VRuO3 (space group P-1), (010) surface, 4.2 Å film by r2SCAN meta-GGA => max. atomic spin moment ms 0.000 μB
Ni3PtFe3Co (space group Cm) by r2SCAN meta-GGA => magnetic moment 1.64 Bohr magnetons per atom
CaCl2 (space group P42/mnm), (101) surface, 6.9 Å film by vdW-DF => electron affinity 2.18 eV
Al4Sc5La (space group P4/mmm) by DFT (PBEsol) (remark: without LO-TO splitting) => highest optical phonon frequency at Γ 290 cm^-1
RuLaBa2O6 (space group P-1), Br_{Ru} center, 1 out of 4 by DFT (PBEsol) (remark: not the ground state) => M_tot per cell 9 μB, max. atomic spin moment ms 1.663 μB
GaNi3Ca2Ge4 (space group P-4m2), Vac_{Ni}⁰ center (5-fold site), 30-atom cell, chemical potentials of the pure elements by PET-OMat-S (machine-learned potential) => E_form 1.01 eV
Pd2InO4 (space group C2/c), Zn substituting for In, 1 in 4 by r2SCAN meta-GGA => density of states within about 0.4 eV of the Fermi energy 0.404 states/eV per atom
PdRh3Ba2Sb4 (space group C222) by DFT (PBEsol) => density of states within about 0.4 eV of the Fermi energy 0.635 states/eV per atom